Task: estimate the r²SCAN result for MnFe2Pt [I-4m2] (on the lattice of MoFe2Pt) (remark: doubtful).
Answer: μ_orb of the most magnetic element 0.088 Bohr magnetons

Q: What does MS2 give for V3Al [Pm-3n] (+1% biaxial strain in the (001) plane)?
A: The density of electronic states g(E) within roughly 0.2 eV on either side of the Fermi level is 1.624 states/eV per atom.

Task: estimate the LDA result for a sheet of CoCrS2Br2 (-2% uniaxial strain along a shortest lattice vector).
Answer: net magnetic moment μ 0.50 Bohr magnetons per atom

Task: estimate the optB88-vdW result for Hf3Cu [Pm-3m].
Answer: V/N 19.3 Å³ per atom